Simulation summary

Formula  Symmetry  System  Theory  Remark  Formation enthalpy [eV/atom]
MoHf4  #12  -  BEEF-vdW  doubtful: it includes the strain energy of another functional's geometry  0.03
IrCo2Ni2  P4/m  1 + 1 superlattice  MS-B86bl  doubtful: it includes the strain energy of another functional's geometry  0.00